Q: What does r2SCAN give for monoclinic Cu₂F₅ (C2/c) (T/K = 300)?
A: The frequency below which heat is carried in 100 nm grains (50%) is 78 cm-1 and the frequency below which heat is carried in 100 nm grains (90%) is 226 cm-1.

Q: What does r2SCAN+U give for monoclinic SrFe₃(P₂O₇)₂ (P2₁/c) (T/K = 300)?
A: The frequency below which heat is carried in 100 nm grains (50%) is 70 cm-1 and the frequency below which heat is carried in 100 nm grains (90%) is 194 cm-1.

Q: What does r2SCAN give for monoclinic B₄TeO₈ (C2/c) (T/K = 600)?
A: The frequency below which heat is carried in 100 nm grains (50%) is 184 cm-1 and the frequency below which heat is carried in 100 nm grains (90%) is 576 cm-1.

Task: estimate the r2SCAN result for tetragonal BaLa₂PdO₅ (P4/mbm) (T/K = 600).
Answer: frequency below which heat is carried in 100 nm grains (50%) 92 cm-1 and frequency below which heat is carried in 100 nm grains (90%) 374 cm-1

Task: estimate the r2SCAN+rVV10 result for orthorhombic Ba₂MgS₃ (Pnma) (T/K = 600).
Answer: frequency below which heat is carried in 100 nm grains (50%) 46 cm-1 and frequency below which heat is carried in 100 nm grains (90%) 158 cm-1

Task: estimate the r2SCAN+rVV10 result for orthorhombic BiSbTe (Pnma) (T/K = 600).
Answer: frequency below which heat is carried in 100 nm grains (50%) 36 cm-1 and frequency below which heat is carried in 100 nm grains (90%) 113 cm-1

Task: estimate the r2SCAN+U result for orthorhombic MgMo₂O₅ (Cmcm) (T/K = 600).
Answer: frequency below which heat is carried in 100 nm grains (50%) 91 cm-1 and frequency below which heat is carried in 100 nm grains (90%) 515 cm-1

Task: estimate the r2SCAN result for Mg2GaVO6 (R3) (at 300 K).
Answer: frequency below which heat is carried in 100 nm grains (50%) 90 cm-1 and frequency below which heat is carried in 100 nm grains (90%) 304 cm-1

Q: What does r2SCAN+U give for orthorhombic TiVO₄ (Pmn2₁) (T/K = 600)?
A: The frequency below which heat is carried in 100 nm grains (50%) is 117 cm-1 and the frequency below which heat is carried in 100 nm grains (90%) is 329 cm-1.

Q: What does r2SCAN+rVV10 give for Cu2BeSnTe4 (I-4) (at 300 K)?
A: The frequency below which heat is carried in 100 nm grains (50%) is 47 cm-1 and the frequency below which heat is carried in 100 nm grains (90%) is 87 cm-1.

Q: What does r2SCAN give for orthorhombic KAuO₂ (potassium aurate(III)) (Pmmm) (T/K = 600)?
A: The frequency below which heat is carried in 100 nm grains (50%) is 97 cm-1 and the frequency below which heat is carried in 100 nm grains (90%) is 264 cm-1.

Q: What does r2SCAN give for ThTi2O6 (C2/c) (at 300 K)?
A: The frequency below which heat is carried in 100 nm grains (50%) is 69 cm-1 and the frequency below which heat is carried in 100 nm grains (90%) is 293 cm-1.